individual cobalt atom adsorbed on the (111) surface of platinum under an equibiaxial compressive strain of 3% by r2SCAN+rVV10 -> distance to the nearest Pt atom (at its lowest site) 2.43 Å, height above the clean surface's outermost atom (at its lowest site) 1.93 Å, Bader charge (at its lowest site) 0.67 e, magnitude of its Hirshfeld spin moment (at its lowest site) 2.46 μB, energy in the hcp hollow less that in the fcc hollow 0.007 eV